HSE gives the UCu2P2 (11-20) surface (space group P-3m1) (3.8 Å thick film) a magnetization M of 0.40 μB per atom.
GGA-PBEsol predicts that the Ir2Co (0 0 1) surface (space group I4/mmm) (10.9 Å thick film) has a magnetization M of 0.42 μB per atom.
r2SCAN+rVV10 gives MnV2Co6Ge3 (space group Immm) a magnetization M of 0.92 μB per atom.
HSE12s gives the MnAl (1 1 0) surface (space group Pm-3m) (6.2 Å thick film) a magnetization M of 2.00 μB per atom.
HISS predicts that a (110)-oriented film of RuIr8 (~12 Å slab cut parallel to {100} of the cubic parent structure, with Co occupying the outermost Ir sites) has a magnetization M of 1.06 μB per atom.
r2SCAN+rVV10 predicts that Ba4MnCuSi6 (space group Fmm2) (remark: not the ground state) has a magnetization M of 0.35 μB per atom.
HSE gives the EuCuOSe (1 0 0) surface (space group P4/nmm) (7.8 Å thick film) a magnetization M of 1.52 μB per atom.
HSE03 predicts that the (11-20) surface of VSnO2 (space group R-3m) (6.1 Å film) has a magnetization M of 0.42 μB per atom.
r²SCAN gives the KMnTe2 (1 0 0) surface (space group I-4m2) (4.3 Å thick film) a magnetization M of 1.01 μB per atom.
GGA-PBEsol gives the full-Heusler TiMn2Al (1 1 0) surface (4.2 Å thick film) (remark: doubtful) a magnetization M of 0.91 μB per atom.
GGA-PBEsol gives the MnFe4 (0 0 1) surface (space group I4/mmm) (14.0 Å thick film) a magnetization M of 2.06 μB per atom.
r²SCAN predicts that the cubic CrN (0 0 1) surface (18.2 Å thick film) (remark: not the ground state) has a magnetization M of 1.47 μB per atom.
BEEF-vdW predicts that IrRh2Co5 (space group I4/mmm) has a magnetization M of 1.25 μB per atom.
GGA-PBEsol gives Mn4Co8Si3Ge (space group Pm-3m) a magnetization M of 1.25 μB per atom.
v2-sregTM predicts that an isolated sheet of VSe2 (space group Cmce) (4-layer) has a magnetization M of 0.33 μB per atom.
mBEEF gives ZrNbFe3Co (space group R3m) (remark: not the ground state; doubtful) a magnetization M of 0.79 μB per atom.
mBEEF predicts that CrSb3Se8 (space group R-3m) has a magnetization M of 0.18 μB per atom.
GGA-PBEsol gives the Rb2VF2Cl4 (1 1 0) surface (space group C2/m) (5.6 Å thick film) a magnetization M of 0.11 μB per atom.
TM predicts that TiIrCo4 (space group F-43m) (remark: doubtful) has a magnetization M of 1.04 μB per atom.
PBEsol+SOC gives the TiTaO4 (0 1 0) surface (space group P2/c) (5.6 Å thick film) a magnetization M of 0.17 μB per atom.
HSE predicts that a (001) film of CaCrO3 (about 8 Å thick, with S for the outermost O) has a magnetization M of 0.53 μB per atom.
r²SCAN predicts that the (101) surface of CaLaCo4As4 (space group P4/mmm) (14.8 Å film) (remark: doubtful: the cells may be in different spin or electronic states, so their differences needn't come from the stated change) has a magnetization M of 0.30 μB per atom.
GGA-PBEsol predicts that the (001) surface of MnSe2O5 (space group C2/c) (5.1 Å film) has a magnetization M of 0.62 μB per atom.
SOGGA gives Hf3Cr2FeAu3Si6 (space group F222) a magnetization M of 0.34 μB per atom.